DFT results

Compound & Symmetry & System & Method & IP [eV] \\
\hline
BaMoO4 & I41/amd, tetragonal & (100) surface plane, O termination above BaMoO2, from the bulk band edges & DFT-r2SCAN & 7.68 \\